First-principles data

When Ca$_2$ZrRh$_4$As$_3$ [P$\bar{4}$m2] is calculated with r2SCAN, the absorptive part of the interband relative permittivity at 0.5 eV is 49, the absorptive part of the interband relative permittivity at 0.75 eV is 31, the absorptive part of the interband relative permittivity at 1 eV is 21, the absorptive part of the interband relative permittivity at 1.25 eV is 20, the absorptive part of the interband relative permittivity at 1.5 eV is 13 and the absorptive part of the interband relative permittivity at 2 eV is 18.
We ran r2SCAN on manganese carbodiimide [R$\bar{3}$m] and found that its elastic stiffness constant C$_{11}$ is 137 GPa, its elastic stiffness constant C$_{12}$ is 52.2 GPa, its elastic stiffness constant C$_{13}$ is 74.9 GPa, its elastic stiffness constant C$_{33}$ is 344 GPa, its elastic stiffness constant C$_{44}$ is 13.3 GPa and its elastic stiffness constant C$_{14}$ is -4.1 GPa.
We ran r2SCAN on Cu$_{12}$Ga$_3$Al [P4/mmm] and found that its absorptive part of the interband relative permittivity at 0.5 eV is 46, its absorptive part of the interband relative permittivity at 0.75 eV is 12, its absorptive part of the interband relative permittivity at 1 eV is 4.2, its absorptive part of the interband relative permittivity at 1.25 eV is 2.5, its absorptive part of the interband relative permittivity at 1.5 eV is 2.8 and its absorptive part of the interband relative permittivity at 2 eV is 8.4.
When LiSrPuBr$_6$ [P$\bar{3}$1c] is calculated with r2SCAN+rVV10, the on-site magnetic moment m_Pu is 4.80 μ_B.
When La$_3$Co$_3$Au [P2$_1$/m] is calculated with r2SCAN, the Au 5d electron count per atom (filled states) is 9.6 and the centre of gravity of the occupied Au 5d states with respect to the Fermi energy is -4.94 eV.
We ran r2SCAN+rVV10 on MgGa$_2$Te$_4$ [R$\bar{3}$m] and found that its mean Bader effective charge Q$_B$ of Mg is 1.64 e, its mean Bader effective charge Q$_B$ of Ga is 0.70 e and its mean Bader effective charge Q$_B$ of Te is -0.76 e.
We ran r2SCAN+U on La$_3$MoO$_6$ [R$\bar{3}$] and found that its compression modulus is 124 GPa.
When LaPtCuAl$_5$ [Imm2] is calculated with r2SCAN, the bare intraband plasma frequency ħω_p is 4.45 eV, the smallest principal value of unscreened ħω_p is 4.09 eV, the lowest plasmon energy ħω_pl is 14.64 eV, the solar-weighted absorptance of an optically thick sample is 40 %, the visible light transmission (VLT) through a 10 nm film is 15 % and the spectral width of the hyperbolic regime is 0.00 eV.
When Sc$_2$Nb$_4$Ga$_3$C$_3$ [C2/c] is calculated with r2SCAN, the Sc-3d N(E$_F$) per eV per Sc atom is 0.87, the Nb-4d N(E$_F$) per eV per Nb atom is 0.83, the Ga-4s N(E$_F$) per eV per Ga atom is 0.049, the Ga-4p N(E$_F$) per eV per Ga atom is 0.28 and the C-2p N(E$_F$) per eV per C atom is 0.090.
When YIr$_3$Ge$_2$ [P6/mmm] is calculated with r2SCAN, the reflectivity (450 nm) is 41 %, the reflectivity (550 nm) is 62 %, the reflectivity (633 nm) is 67 % and the reflectivity (650 nm) is 67 %.
We ran r2SCAN on MgMn$_2$Se$_3$ [Immm] and found that its shortest Mn–Se distance is 2.71 angstrom and its shortest Mg–Se distance is 2.72 angstrom.
When YAgS$_2$ [P2/m] is calculated with r2SCAN, the mean atomic volume is 23.4 Å^3/atom.
When ferric titanate [Cmc2$_1$] is calculated with r2SCAN+U, the maximum sphere-projected spin moment is 3.89 μ_B and the energy of the lowest competing magnetic order relative to the lowest altermagnetic order is -81 meV per magnetic atom.
When Cu6GeMoS8 [P63mc] is calculated with r2SCAN, the valence-band separation E$_{v1}$ − E$_{v2}$ is 0.00 eV.
When C$_{10}$H$_6$O$_4$N$_4$ [Fmmm] is calculated with r2SCAN+rVV10, the effective mass of electrons is 1.60 m_0.
We ran r2SCAN shifted to the HSE06 gap on La$_3$ScO$_6$ [R$\bar{3}$] and found that its zero-frequency electronic refractive index is 1.96, its optical dielectric constant is 3.84, its index of refraction at 589 nm is 2.00, its birefringence Δn at long wavelengths is 0.019, its 589 nm birefringence is 0.020 and its Abbe coefficient is 39.